Calculated properties

According to r²SCAN+DMFT at 600 K, paramagnetic, Ca4CoO6 in R-3c (double counting: following, kelvin: 600) has a largest dynamically screened local magnetic moment along a single axis in the paramagnetic phase (DMFT) of 0.97 Bohr magnetons and a largest DMFT instantaneous local moment m_inst along the spin quantisation axis of 1.53 Bohr magnetons.

At the r²SCAN+DMFT at 600 K with U = 8 eV, paramagnetic level, Ca2V3O8 in C2/m (u: 8.0, double counting: following, kelvin: 600) shows a largest dynamically screened local magnetic moment along a single axis in the paramagnetic phase (DMFT) of 0.99 Bohr magnetons and a largest DMFT instantaneous local moment m_inst along the spin quantisation axis of 1.53 Bohr magnetons.